{"formula": "AuCoS2", "sg": "P63/mmc", "case": "Pb substituting for Co, 1 in 8", "xc": "mBEEF", "remark": "doubtful: it includes the strain energy of another functional's geometry", "substitution energy E_sub [eV]": 3.3}